Computed values

Pb2Zn3SeTe4 [I4mm, No. 107] | PBEsol | formation enthalpy -0.2 eV per atom